Computed values

| Compound | Symmetry | Case | Functional | Remark | Result |
|---|---|---|---|---|---|
| wurtzite aluminium nitride | P63mc | (Va_{N}–H_{i}) defect complex, charge -1, spin 1/2, about C1 symmetry, nucleus: N with 4 Al at 1.85 to 1.94 Å, 4.85 Å from the atom with the most spin | DD-PBE0 on HSE06 geometries | - | isotropic ¹⁴N hyperfine coupling a 16.1 MHz; axial ¹⁴N hyperfine coupling b (A∥ = a + 2b) 1.49 MHz; quadrupole coupling eQVzz/h of ¹⁴N -0.31 MHz; net spin on the atom (in its Voronoi cell) 0.037 electrons |
| clean Pt(111) | - | reaction Hf(NMe2)4 → C8H23HfN4* + H* (by C-H scission; Hf(NMe2)4 = tetrakis(dimethylamido)hafnium) at a full inhibitor layer of 3-hexyne (bound by hexyne → C6H9* + ½ H2; 3.0 per nm²), less one molecule per cell,, 1.67 nm² cell, gas at 10 Pa | transition-state theory on rev-vdW-DF2//r2SCAN+rVV10 | not checked against measurements; assumes that the H is carried off; with estimated vibrations | log10 of the net rate per site in s⁻¹, ignoring competing reactions (150 °C) -1.1; log10 of the net rate per site in s⁻¹, ignoring competing reactions (250 °C) -2.1; log10 of the net rate per site in s⁻¹, ignoring competing reactions (350 °C) -2.7 |
| gas-phase reaction Ru(C2H5)Cp(CO)2 + cyclo[NHSiH2NHSiH2] → Ru(NHSiH2NHSiH2CH2CH3)Cp(CO)2 | - | second reactant: a molecular model of a silazane ring of two Si; surface modeled: silicon nitride | ωB97X-D3(BJ) | - | Ru-C distance (broken bond, in the product) 4.65 Å; Ru-C Mayer bond order (broken bond, in the product) 0.00; Ru-N distance (new bond in the product) 2.07 Å; Ru-N Mayer bond order (new bond in the product) 0.73; Si-C distance (new bond in the product) 1.87 Å; Si-C Mayer bond order (new bond in the product) 1.08 |
| oxygen vacancy (V_O) close to the interface between amorphous SiO2 and amorphous InGaZnO4 | - | 1.3 Å into the amorphous InGaZnO4 from interface 1, total charge +1, reaction: H in the O vacancy → the vacancy + H on a nearby anion | DFT-HSE06 | one path at one site in one model; the products have a lower arrangement; not checked against measurements | reverse barrier 0.60 eV; reaction energy (final less initial state) 0.91 eV |
| GaAs (gallium monoarsenide) | F-43m | in shear on (110) along [1-10], other stresses relaxed | DFT-r2SCAN | - | strain energy (at 1.4% shear strain) 0.5 meV/atom; strain energy (at 3.5% shear strain) 2.9 meV/atom; strain energy (at 7% shear strain) 11.6 meV/atom; strain energy (at 10.5% shear strain) 25.9 meV/atom; strain energy (at 14% shear strain) 45.4 meV/atom; strain energy (at 17.5% shear strain) 69.8 meV/atom |
| isolated neutral Ne–Fe diatomic system | - | lowest electronic state found, relative to the separate atoms | scalar-relativistic ωB97M-V | not checked against measurements | interaction energy (0.15 Å apart) 9016.4 eV; interaction energy (0.2 Å apart) 5122.2 eV; interaction energy (0.25 Å apart) 3199.1 eV; interaction energy (0.3 Å apart) 2153.5 eV; interaction energy (0.35 Å apart) 1500.4 eV; interaction energy (0.4 Å apart) 1030.8 eV |
| elementary step C2H2_ad → 2 CH_ad on Ir(111) with a B precoverage of 23.3 × 10¹⁴ atoms/cm² | - | 1.03 nm² cell | RPBE//rev-vdW-DF2 | the saddle has no imaginary mode on a rigid slab; the surface itself rearranges; the layer rearranges into a higher form than its reference, and a lower one may exist; the search may have missed a lower arrangement of the layer; the clean surface's value is doubtful | energy of the transition state less that on the clean surface, both relative to the gas -0.22 eV |
| BHCl2 adsorbed on Co(0001) | - | - | rev-vdW-DF2 | - | zero-point energy change on adsorption -0.01 eV; net Bader charge on the adsorbate -0.52 e; work function change on adsorption (one adsorbate per 0.85 nm²) -0.22 eV; highest harmonic wavenumber of the adsorbate 1844 cm-1 |
| Mo (molybdenum) | Im-3m | silver on the molybdenum sublattice at the γ_us configuration for (112) slip by 1/2[11-1] | DFT-r2SCAN | - | Bader charge of Ag (on the site nearest the fault plane) -0.60 e; distance from Ag to its nearest atom (on the site nearest the fault plane) 2.726 Å; Bader charge of Ag (far from the fault) -0.61 e; distance from Ag to its nearest atom (far from the fault) 2.789 Å; relaxation volume (far from the fault) 1.3 Å³ |
| gas-phase reaction Ni(EtCp)2 → NiH(EtCp) + cyclo[C(CHCH3)CHCHCHCH] | - | - | transition-state theory on r2SCAN-D4//ωB97M-V with Lindemann falloff | the same calculation in ωB97M-V missed its lab check on main-group rates; the saddle lies below the separated products; a bond opens before this saddle, over an unknown barrier | log10 of an upper bound on the rate constant in s⁻¹ (300 °C, in 100 Pa of N2) -4.6 |
| amorphous In-Ga-Zn-O (In:Ga:Zn = 10:1:1) | - | Ga atom (bonded to 6 O; 3.51 Å from the defect) at interstitial H (charge -1; as H on metal; nearest metals In at 1.8 Å, In at 2.7 Å, In at 2.7 Å, In at 3.1 Å and In at 3.1 Å) | LAK on r2SCAN geometries | such values missed their lab check; a learned potential made the glass; usually not the lowest form at this charge | quadrupole coupling C_Q of ⁷¹Ga 23.1 MHz |
| NH2NH adsorbed on Ru(0001) precovered with 5.9 O per nm² | - | 1.02 nm² cell | optB88-vdW//rev-vdW-DF2 | the same calculation in rev-vdW-DF2 missed its lab check on clean surfaces | formation energy (against NH3(g) and H2(g)) 0.15 eV; change in adsorption energy from the clean surface (positive if weaker) 0.07 eV |
| isolated neutral Mg–Hf diatomic system | - | lowest electronic state found, the interaction energy over the bare nuclei's repulsion | scalar-relativistic r2SCAN | not checked against measurements | screening function (0.6 Å apart) 0.0329; screening function (0.7 Å apart) 0.0221; screening function (0.8 Å apart) 0.0157 |
| O_i in a-InGaZnO4 (quench rate 3 K/ps) | - | at a site where it rests at charge 0 as a peroxide ion, with O bonded to Zn at 2.05 Å, In at 2.24 Å, In at 2.26 Å, and O bonded to In at 2.13 Å, In at 2.17 Å | DD-PBE0 | a learned potential made the glass; not checked against measurements, and a related check on crystals missed; a single hole may be bound too weakly; one site in one model; includes a lasting rearrangement of the glass | effective correlation energy U -1.09 eV |
| fcc Cu(111)/hcp Ru(0001) interface | - | the lowest in energy of 3 small samples, listed from the bottom up, matched at 13:12 surface cells, strained by up to 1.4%, each crystal's close-packed rows turned from the last one's by 16°, with about 50% of the atoms exchanged at random between the two interfacial planes | DFT-r2SCAN | the mixing is imposed, and needn't be stable | net Bader charge per area of the lower Cu 1.2 e/nm²; net Bader charge per area of the upper Ru -1.2 e/nm² |
| hexagonal gallium mononitride | - | Fe_{i}, charge +1, spin 3/2, about C3v symmetry, nucleus: Fe with 3 N at 2.11 Å and 6 Ga at 2.29 to 2.53 Å, part of the defect and with the most spin | PBEsol on HSE06 geometries | transition-metal guests' couplings missed their lab check; the orbital term is left out, and may be large | isotropic ⁵⁷Fe hyperfine coupling a -13.5 MHz; axial ⁵⁷Fe hyperfine coupling b (A∥ = a + 2b) 1.85 MHz |
| amorphous In-Ga-Zn oxide (In:Ga:Zn = 5:1:6) | - | O atom (bonded to 1 In and 3 Zn; 3.63 Å from the defect) at an O vacancy holding one H (charge +1; as H on metal; the missing O was bonded to 3 In; nearest metals In at 2.1 Å, In at 2.3 Å, In at 2.6 Å, In at 2.9 Å and In at 3.3 Å) | DFT-r2SCAN | such values missed their lab check; a learned potential made the glass | quadrupole coupling C_Q of ¹⁷O 1.43 MHz; field-gradient asymmetry η 0.63 |
| amorphous Al2O3 on bixbyite In2O3(001) | - | O atom (bonded to 3 Al at 1.78 to 1.92 Å; 2.0 Å into the amorphous Al2O3 from the interface) in a stack | r2SCAN ΔSCF on HSE06 geometries | atoms' shifts narrowly missed their lab check; one small model of the interface; includes this model's interface dipole | core-level O 1s binding-energy shift (relative to the mean line inside the bixbyite In2O3) 0.93 eV |
| ALD surface step RhCl* + H* → Rh* + HCl* on the Al/Rh-terminated RhAl(110) slab | - | - | rev-vdW-DF2 | this method puts whole depositions too far uphill | reaction energy (each species adsorbed separately) 1.43 eV |
| amorphous In-Ga-Zn oxide (In:Ga:Zn = 2:1:1) | - | O atom (neighbours In at 2.05 Å (which has 4 O), In at 2.07 Å (5 O), In at 2.12 Å (5 O); 2.22 Å from the defect) at an O vacancy (charge +2; the missing O was bonded to 2 In and 2 Ga; nearest metals In at 2.2 Å, In at 2.5 Å, Ga at 2.5 Å, Ga at 2.6 Å and In at 3.0 Å) | DFT-r2SCAN | such values missed their lab check; a learned potential made the glass; includes a lasting rearrangement of the glass | quadrupole coupling C_Q of ¹⁷O 5.08 MHz; field-gradient asymmetry η 0.54 |
| CH3N(ads) → CH3(ads) + N(ads) on Si-terminated NiSi2(111) | - | - | harmonic transition-state theory on r2SCAN+rVV10//rev-vdW-DF2 | the same calculation in rev-vdW-DF2 missed its lab check on barriers | log10 of the forward rate constant in s⁻¹ (200 °C) -9.1; log10 of the forward rate constant in s⁻¹ (300 °C) -5.1; log10 of the forward rate constant in s⁻¹ (400 °C) -2.2; log10 of the backward rate constant in s⁻¹ (300 °C, per site at unit coverages) -7.8 |
| β-Si3N4(0001) with 6.0 NH2 and 6.0 NH per nm² | - | etch step (*N)2SiF2 + H(g) → (*N)SiF2• + *NH (H• breaking the Si-N back bond, from the N side; once the site has reacted with 1 HF; the site also has a dative bond to *NH2), 1.50 nm² cell | RPBE//r2SCAN+rVV10 | not checked against measurements; its electronic state is in doubt | reaction energy (from the separated reactants to the product) 0.27 eV |
| Si-terminated tetragonal WSi2(112) with subsurface interstitial O | - | the most weakly bound atom of an adsorbed layer of 9.7 O atoms/nm² (8 per cell), with the others left on the surface, most stable site 2.15 to 4.3 Å deep | rev-vdW-DF2 | the layer reconstructs the surface, and other reconstructions may be lower | largest displacement of a host atom (in the cell, from all its O atoms together) 1.48 Å; strain energy of the host lattice (in the cell, from all its O atoms together) 6.15 eV |
| amorphous SiO2 with 4.1 OH per nm² | - | reaction O-H* + Hf(NEtMe)4 → O-Hf(NEtMe)3* + HNEtMe (with further changes of bonds; Hf(NEtMe)4 = tetrakis(ethylmethylamido)hafnium), 1.45 nm² cell | r2SCAN+rVV10 | one patch of a glass that a learned potential made; other bonds change too; the slab has a lower form | length of the new Hf-O bond in the product 1.94 Å |
| an isolated pair of neutral H and Ni atoms | - | lowest electronic state found, relative to the separate atoms | scalar-relativistic Hartree-Fock | not checked against measurements | interaction energy (0.05 Å apart) 5574.2 eV; interaction energy (0.07 Å apart) 3517.7 eV; interaction energy (0.1 Å apart) 2076.8 eV; interaction energy (0.125 Å apart) 1462.1 eV; interaction energy (0.15 Å apart) 1080.3 eV; interaction energy (0.2 Å apart) 638.4 eV |
| CH3OH adsorbed on Ni-terminated δ-Ni2Si(100) (axes b < a < c) | - | - | rev-vdW-DF2 | this method missed its lab check | adsorption energy (negative if bound) -0.84 eV; formation energy (against CH4(g), H2O(g) and H2(g)) 0.34 eV |
| MoOCl4/OH:4H-SiC(0001), with each top-layer Si bonded to a single OH | - | coverage 1.02 per nm², intact | r2SCAN+rVV10 | not checked against measurements; the gap nearly closes, so it's sensitive to the cell and method; an idealized termination | adsorption energy (negative if bound) -0.58 eV |
| amorphous In-Ga-Zn-O (In:Ga:Zn = 2:1:2) | - | Ga atom (bonded to 4 O; 3.71 Å from the defect) at interstitial H (charge -1; as a hydroxyl; nearest metals Zn at 2.3 Å, Ga at 2.5 Å, Ga at 2.5 Å, Zn at 2.6 Å and Zn at 2.8 Å) | DFT-r2SCAN | such values missed their lab check; a learned potential made the glass; metals trap two of the electrons, and in HSE06 such forms are almost never as stable as charge +1 | quadrupole coupling C_Q of ⁷¹Ga -15.2 MHz; field-gradient asymmetry η 0.59 |
| clean NiSi(010) slab (Miller indices referred to the Pnma cell with b shortest) | - | surface Ni atom (bonded to 4 Si, and to S of the adsorbate; 0.2 Å above the adsorbate-free surface's top heavy atom) beside intact adsorbed MeSH, coverage 0.89 per nm² | PBEsol ΔSCF on r2SCAN+rVV10 geometries | its lab check passed, but had no case like this; the thin slab distorts; the surface is metastable, as it has a lower form; at best metastable, as a reacted form is lower | core-level Ni 2p3/2 binding-energy shift (relative to the substrate's own line) -0.63 eV |
| fcc copper | - | Cu-vacancy-assisted migration of Cu-site Mg, path: the lowest for long-range travel | RPBE | the same calculation in PBEsol missed its lab check | migration volume (positive if pressure raises the barrier) 1.9 Å³; slope of the migration barrier with tensile biaxial strain in the (111) plane (minimum over orientations) -24 meV/%; slope of the migration barrier with tensile biaxial strain in the (111) plane (maximum over orientations) -14 meV/%; slope of the migration barrier with tensile strain under uniaxial stress along [100] (minimum over orientations) -56 meV/%; slope of the migration barrier with tensile strain under uniaxial stress along [100] (maximum over orientations) 34 meV/% |
| O/TiN(111) (1 ML in bulk-continuation N sites, 1/3 of the O present as OH) | - | C atom (in C5H14AlO; bonded to 3 H and Al; one of 2 alike) of reacted AlMe2(OiPr) (turned into C5H14AlO (with H from the slab, on O)), coverage 1.08 per nm² | RPBE ΔSCF on r2SCAN+rVV10 geometries | its lab check passed, but had no case like this; an idealized termination; other products may be lower; the hole is probably overscreened in this small cell | core-level C 1s binding energy (from the Fermi level, calibrated to one measured line) 284.49 eV |
| O vacancy decorated with 2 H atoms near the amorphous HfO2/amorphous In3GaZn2O8 interface | - | 2.9 Å into the amorphous In3GaZn2O8 from interface 1 | HISS | one site in one model; the glass itself may hold the carrier; the passivant doesn't stay bonded at the defect; includes a wider rearrangement of the stack; the same calculation in HSE06 missed its lab check | transition level above valence band of amorphous In3GaZn2O8 (+4/+2) 2.41 eV |